{"formula": "orthorhombic InS", "sg": "Pnnm", "xc": "r2SCAN", "density-of-states mass of the electrons [mₑ]": 0.48, "electron mass in the lightest direction [mₑ]": 0.16, "electron mass in the heaviest direction [mₑ]": 0.44, "electrons' distance to the next band at their edge [eV]": 1.02, "density-of-states mass of the holes [mₑ]": 0.67, "hole mass in the lightest direction [mₑ]": 0.29, "experimental value": "electron mass 0.4 m_e (orthorhombic)"}
{"formula": "MgZn2TeO6", "sg": "R3", "xc": "r2SCAN", "density-of-states mass of the electrons [mₑ]": 0.311, "electron mass in the lightest direction [mₑ]": 0.313, "electron mass in the heaviest direction [mₑ]": 0.321, "electrons' distance to the next band at their edge [eV]": 4.38, "density-of-states mass of the holes [mₑ]": 18.413, "hole mass in the lightest direction [mₑ]": 3.219}